{"formula": "hydroxylated m-ZrO2(001) at a bridging OH coverage of 7.5 nm⁻²", "case": "C atom (in C9H21O3Ti; bonded to H, O and 2 C; one of 3 alike) of the adsorbed product of the step O-H* + Ti(OiPr)4 → O-Ti(OiPr)3* + iPrOH, coverage 0.93 × 10¹⁴ cm⁻²", "xc": "r2SCAN ΔSCF on r2SCAN+rVV10 geometries", "remark": "not checked against measurements; the product may have lower forms", "core-level C 1s binding-energy shift (relative to C bonded to H, O and 2 C in gaseous Ti(OiPr)4) [eV]": -0.40, "initial-state part of the C 1s shift (relative to C bonded to H, O and 2 C in gaseous Ti(OiPr)4) [eV]": 0.56, "final-state (screening) part of the C 1s shift (relative to C bonded to H, O and 2 C in gaseous Ti(OiPr)4) [eV]": -0.96}
{"formula": "clean c-TaN(100) with a distorted structure", "case": "C atom (bonded to 3 H and C; one of 4 alike) of intact adsorbed SiH3(NiPr2), coverage 0.65 × 10¹⁴ cm⁻²", "xc": "PBEsol ΔSCF on r2SCAN+rVV10 geometries", "remark": "not checked against measurements; the thin slab distorts; the surface is metastable, as it has a lower form; the slab is probably too thin, so it may be 0.4 eV off; at best metastable, as a reacted form is lower; the hole is probably overscreened in this small cell", "C 1s CLS (reference: C bonded to 3 H and C in SiH3(NiPr2) gas, adsorbate-free surface WF added) [eV]": -1.35}
{"formula": "fluorinated monoclinic HfO2(001), with 7.6 bridging F per nm²", "case": "C atom (bonded to 3 H and N; one of 8 alike) of intact adsorbed Hf(NMe2)4, coverage 0.95 per nm²", "xc": "PBEsol ΔSCF on r2SCAN+rVV10 geometries", "remark": "not checked against measurements; one of several forms of this termination; the surface is metastable, as it has a lower form", "core-level shift of C 1s, referenced to C bonded to 3 H and N in isolated Hf(NMe2)4, mean of 8 such atoms [eV]": -0.15}
{"formula": "α-Al2O3", "case": "defect pair of an yttrium dopant on an aluminum site and a carbon dopant on an aluminum site, charge -1, atom: C with 3 O at 1.47 to 1.52 Å and 1 Al at 2.07 Å, part of the defect", "xc": "HSE06 ΔSCF on r2SCAN geometries", "remark": "such values missed their lab check", "C 1s BE shift referenced to the carbon-on-aluminum defect with charge +1 [eV]": -4.87}
{"formula": "SiO2(101) (α-cristobalite, single SiOH: 4.9 nm⁻²)", "case": "C atom (in C5H5MgO3; bonded to H and 2 C; C-C 1.34 to 1.47 Å) of the adsorbed product of the step O-Mg(C5H5)* + O3 → O-Mg(C5H5O3)* (earlier: MgCp2 binds at O-H and loses Cp as CpH), coverage 0.61 × 10¹⁴ cm⁻²", "xc": "PBEsol ΔSCF on r2SCAN+rVV10 geometries", "remark": "not checked against measurements; the product may have lower forms", "ΔBE(C 1s) vs. C bonded to H, 2 C and Mg in MgCp2(g) [eV]": -0.58}
{"formula": "β-Si3N4(0001) (6.0 NH2/nm², 6.0 NH/nm²)", "case": "C atom (in C9H24HfN3; bonded to 3 H and N; C-N 1.46 Å; one of 2 alike) of the adsorbed product of the step N-H* + Hf(NEtMe)4 → N-Hf(NEtMe)3* + HNEtMe, coverage 0.67 × 10¹⁴ cm⁻²", "xc": "HSE06 ΔSCF on r2SCAN+rVV10 geometries", "remark": "not checked against measurements; the product may have lower forms", "carbon 1s core-electron binding-energy shift relative to C bonded to 3 H and N in gaseous Hf(NEtMe)4, averaged over 4 such atoms [eV]": -1.65}
{"formula": "pristine Ir(111)", "case": "C atom (in C6H18HfN3; bonded to 3 H and N; C-N 1.45 Å) of the adsorbed product of the step Hf(NMe2)4 → Hf(NMe2)3* + NMe2*, coverage 0.98 × 10¹⁴ cm⁻²", "xc": "PBEsol ΔSCF on r2SCAN+rVV10 geometries", "remark": "not checked against measurements; the product may have lower forms; the hole is probably overscreened in this small cell", "core-level C 1s binding-energy shift (relative to C bonded to 3 H and N in gaseous Hf(NMe2)4, a mean over 8 such atoms, after adding the adsorbate-free surface's work function) [eV]": 0.32}
{"formula": "ordered Hf0.5Zr0.5O2", "sg": "Pc", "case": "defect pair of a tungsten dopant on a hafnium site and a carbon dopant on an oxygen site, polar orthorhombic phase, Hf and Zr in alternate (001) planes, charge -2, on the O site with 2 Hf at 2.13 to 2.25 Å and 2 Zr at 2.13 to 2.26 Å, atom: C with 1 W at 1.87 Å, 2 Zr at 2.19 to 2.26 Å and 1 Hf at 2.25 Å, part of the defect", "xc": "r2SCAN ΔSCF", "remark": "such values missed their lab check", "C 1s BE shift referenced to the carbon-on-oxygen defect with charge -2 [eV]": 1.07, "initial-state component of the C 1s XPS chemical shift, referenced to carbon substituting for oxygen in the -2 charge state [eV]": 1.06, "final-state screening term in ΔEB(C 1s) relative to C_O(q = -2) [eV]": 0.01}